DFT results

Li12As2BiP (space group Imm2) / PBEsol / energy relative to the composition-weighted average of Li6AsBi and Li6AsP in their P-6m2 forms 4.365 meV/atom